Simulation summary

AM05 run on Pb2HfTiO6 (I4/mmm) finished: calculated band gap = 2.4 eV
r2SCAN+rVV10 run on Ge2SbTe2Se (Pm) finished: volume = 29 Å³/atom
MACE-MPA-0 (machine-learned potential) run on Fe2NiPdTe8 (C2/m) (remark: without LO-TO splitting) finished: highest zone-center phonon frequency = 196 cm-1
rMS-RPBEl run on Ta3W2Mo3 (Imm2) (remark: doubtful: it includes the strain energy of another functional's geometry) finished: formation energy = -0.1 eV/atom
hybrid DFT (HSE06) run on Y2Zr2Se3S3 (Pm) finished: formation energy = -1.9 eV/atom
DFT (r2SCAN) run on Sc6Zn5Al (Cmmm) finished: density of states within about 0.4 eV of the Fermi level = 0.686 states/eV per atom
MACE-MPA-0 (machine-learned potential) run on HfCrAu6 (P4/mmm) (remark: not the ground state) finished: lowest optical phonon at the zone centre (negative if imaginary) = 46.80 cm⁻¹
HISS run on hexagonal diamond Si (P63/mmc), +0.75% shear strain between [0001] and [1-100] finished: calculated smallest direct gap = 2.062 eV, hole mass (harmonic mean over directions) = 0.264 m_e; vs observed: unstrained Si (Fd-3m): hole mass = 0.537 m_e; unstrained Si (phase not stated): smallest direct gap = 3.4 eV (4 K)
DFT (r2SCAN) run on HfZr3SnO10 (R3m) finished: hole mass (harmonic mean over directions) = 0.872 m_e
DFT (PBEsol) run on LiZrRhSi (F-43m) finished: calculated band gap = 1.5 eV
SCAN run on Sc6RuTe2 (P-62m) (remark: doubtful: it includes the strain energy of another functional's geometry) finished: formation energy = -0.8 eV/atom
MACE-MPA-0 (machine-learned potential) run on Sn2Pb2SeTe3 (Cmmm), under an applied pressure of 1 GPa finished: volume = 32 Å³/atom